tetragonal Zr5Te4 (100) on top of zinc-blende ZnTe (110); r²SCAN+rVV10 (remark: this method failed a lab check: work of separation); work of separation: 0.253 J/m2
face-centered cubic Ag (110) on top of tetragonal Nb21S8 (110); r²SCAN+rVV10; work of separation: 2.77 J/m2; shortest nearest-neighbour distance across the interface: 2.74 Å; contact potential difference Φ(Ag) − Φ(Nb21S8): 0.604 eV
Fm-3m Al(110) on F-43m GaP(110); r²SCAN+rVV10; shortest nearest-neighbour distance across the interface: 2.39 Å; interface dipole (ID): -1.01 eV
La3MgN (Pm-3m); r2SCAN; density: 5.43 g/cc; formation energy ΔEcp relative to the most competing phases: -37 meV/atom; crystal binding energy relative to isolated atoms: 4.37 eV per atom; electronic density of states at the Fermi level N(EF): 0.86 per eV per atom
R-3m LiPb(11-20) on I41/amd Mg2NF(001); r²SCAN+rVV10; shortest nearest-neighbour distance across the interface: 2.05 Å; interface dipole (ID): 1.00 eV
Pm-3m BaZrO3(110) on Pnma LaLuO3(001); r²SCAN+rVV10; work of separation: 2.99 J/m2; shortest nearest-neighbour distance across the interface: 2.11 Å; interface dipole (ID): 0.576 eV
4H-SiC covered by Sc0.8Al0.2O1.5; r2SCAN (remark: a learned potential made the glass); density of the insulating layer: 3.49 g/cc; insulator's high-frequency relative permittivity ε∞: 3.84
Im-3m Ta(110) on C2/c SrGa4O7(110), fit 2; r²SCAN+rVV10 (remark: this method failed a lab check: work of separation); work of separation: 2.27 J/m2
monoclinic MgWO4 (110) on top of cubic BaSnO3 (110); r²SCAN+rVV10; work of separation: 1.59 J/m2; shortest nearest-neighbour distance across the interface: 1.85 Å; interface dipole (ID): 1.40 eV
WC-type MoP (0001) on top of palmierite-type Ba3P2O8 (0001); r²SCAN+rVV10; shortest nearest-neighbour distance across the interface: 2.47 Å; interface dipole (ID): 3.82 eV
orthorhombic CsS (101)/α-CdP2 (110) junction, fit 3; r²SCAN+rVV10 with HSE06 band edges; valence-band offset (CsS minus CdP2): -1.09 eV; conduction-band offset (CsS minus CdP2): -0.509 eV
tetragonal TiAlN2 (001) [rock salt (100)] on top of monoclinic As2Se3 (010), fit 2; r²SCAN+rVV10; shortest nearest-neighbour distance across the interface: 2.61 Å; interface dipole (ID): -2.89 eV